DFT results

Compound & Symmetry & Case & Functional & Remark & Result & measured \\
\hline
γ-nickel & - & In substitutional, x_In = 3.7% & LDA & doubtful & net spin magnetic moment per cell 14.86 μ_B & - \\
MgSn3O4 & I4mm & - & SevenNet-0+D3(BJ) (machine-learned potential) & - & atomic volume 17 Å³ per atom & - \\
HfTi2ZrS8 & P2/m, #10 & neutral Hf-on-Ti antisite defect (site 1 of 2), 24 atoms per supercell, pure elements as reference & PBE+D3(BJ) & - & ΔE_f -0.9 eV & - \\
HfZrCN & R3m, #160 & neutral missing Hf atom, periodic cell with 28 atoms & PBE & - & DOS within ~0.4 eV of E_F 0.168 states/eV per atom & - \\
WTiO4 & Cmmm & (100) surface, 13.3 Å film & PBE & - & DOS within ~0.2 eV of E_F 0.497 states/eV per atom & - \\
YScSiO5 & C2, #5 & Cl substituting for O (site 3 of 10), substituted fraction x = 1/20 & r2SCAN+D3(BJ) & doubtful: it includes the strain energy of another functional's geometry & energy of substitution 5.8 eV & - \\
Re2WMoTe8 & Pm, #6 & - & PBEsol & doubtful: it includes the strain energy of another functional's geometry & energy relative to the composition-weighted average of W3MoTe8 and Re3MoTe8 in their Pm forms -8.449 meV atom⁻¹ & - \\
Sn2Pb2SeS3 & P4/mmm, #123 & - & r2SCAN & doubtful: it includes the strain energy of another functional's geometry & E_form -0.5 eV atom⁻¹ & - \\
Ga2Al2GeO8 & C2/m, #12 & neutral missing O atom (next to 1 Ga and 2 Ge), periodic cell with 26 atoms & LDA & - & theoretical largest E_g near the Fermi energy 2.492 eV; theoretical gap between the highest occupied and lowest unoccupied levels 2.492 eV & - \\
Cs3CoF6 & Fm-3m, #225 & (1 1 0) slab, thickness t = 10.2 Å & r2SCAN & not the ground state; doubtful: the run may have ended in a false, metastable or unconverged electronic or spin state & largest local magnetic moment (spin contribution) 3.105 μ_B & - \\
corundum-type Ti2O3 & R-3c & (0001) surface, 7.0 Å film & LDA & - & DOS within ~0.2 eV of E_F 1.244 states/eV per atom & - \\
ordered Sc0.75In0.25N & C2/m, #12 & C substituting for N (site 1 of 5), x_C = 12.5% & rSCAN & - & theoretical largest E_g near the Fermi energy 0.716 eV; theoretical gap between the highest occupied and lowest unoccupied levels 0.000 eV & - \\
tetragonal WSi2 & I4/mmm & (001) surface, 15.7 Å film & SevenNet-l3i5 (machine-learned potential) & - & surface energy 1.8 J/m2 & - \\
ordered Zr0.5Ti0.5Si2 & Amm2, #38 & (0 1 0) slab, thickness t = 7.2 Å & PBEsol & - & surface energy 2.1 J/m2 & - \\
PtNiSi2 & Pmn21, #31 & (1 0 0) slab, thickness t = 5.3 Å & PBE & - & avg. NN distance r_NN 2.307 Å; slab thickness between the outermost nuclei 3.381 Å; min. internuclear distance 2.249 Å & - \\
Sc2SnGeSb2Te8 & C222, #21 & - & r2SCAN & doubtful: it includes the strain energy of another functional's geometry & energy relative to the composition-weighted average of ScGeSbTe4 and ScSnSbTe4 in their I-4m2 forms -1.846 meV atom⁻¹ & - \\
Ir2Ni & - & (0001) film, film thickness ~13 Å, {111}-oriented with respect to the parent cubic axes, Pd in place of the outermost Ir & PBE & - & DOS within ~0.2 eV of E_F 1.479 states/eV per atom; spin polarization near E_F -28.88 %; largest local magnetic moment (spin contribution) 0.452 μ_B & - \\
ordered Ge0.75Si0.25O2 & Immm, #71 & neutral missing O atom (site 3 of 3), 36 atoms per supercell, pure elements as reference & PBE & - & ΔE_f 4.3 eV & - \\
Zn2C & P42/mnm, #136 & (0 0 1) slab, thickness t = 6.6 Å & PBEsol & - & DOS within ~0.2 eV of E_F 0.225 states/eV per atom & - \\
CaBGeP & - & (100) film, about 8 Å thick (on the ordered crystal's own axes), with Pb for the outermost Ge & HSEsol & - & theoretical energy band gap 0.0 eV & - \\
ThCu2Si2 & I4/mmm & - & r2SCAN+D3(BJ)-ATM & - & DOS within ~0.2 eV of E_F 0.272 states/eV per atom & - \\
ordered Ge0.25Si0.75O2 & Immm, #71 & (0 1 0) slab, thickness t = 9.1 Å & PBE & - & surface energy 1.1 J/m2 & - \\
Si2CGe & P3m1, #156 & Sb substituting for Si (3-fold site), substituted fraction x = 1/18 & PW91 & - & DOS within ~0.4 eV of E_F 0.151 states/eV per atom & - \\
Pt5S2Se8 & C2/m & sheet, 1 layer & r2SCAN & - & theoretical smallest direct gap 1.574 eV & - \\
Pb3Sn2SeTe4 & I4mm & (100) surface, 6.7 Å film & PBE & - & valence band maximum below the vacuum level 4.2 eV & - \\
bismuth oxyselenide & I4/mmm, #139 & (1 0 1) slab, thickness t = 7.5 Å & PBEsol & - & valence band maximum below the vacuum level 4.6 eV & Bi2O2Se (I4/mmm): ionisation energy = 5.1 eV (n-type, valence band level) \\
ordered Sn0.25Si0.75C & P3m1, #156 & (11-20) slab, thickness t = 8.1 Å & PET-OMat-S (machine-learned potential) & - & surface energy 1.9 J/m2 & - \\
Ru5Ni & Pmn21 & - & PET-OMat-S (machine-learned potential) & - & bulk modulus B_0 279 GPa & - \\
indium(II) telluride & C2/m, #12 & (0 1 0) slab, thickness t = 4.5 Å & PBE+D3(BJ) & - & valence band maximum below the vacuum level 5.1 eV & - \\
ordered AlP0.75Sb0.25 & R3m, #160 & Ge substituting for Al (site 4 of 4), substituted fraction x = 1/16 & PBEsol & - & energy of substitution 1.6 eV & - \\
TiSiC2 & P3m1, #156 & N substituting for C (site 2 of 8), substituted fraction x = 1/24 & PBEsol & - & net spin magnetic moment per cell 1 μ_B; largest local magnetic moment (spin contribution) 0.087 μ_B & - \\
ordered In0.5Ga0.5Bi & P42/nmc, #137 & (0 0 1) slab, thickness t = 4.9 Å & rSCAN & doubtful: it includes the strain energy of another functional's geometry & surface energy 0.2 J/m2 & - \\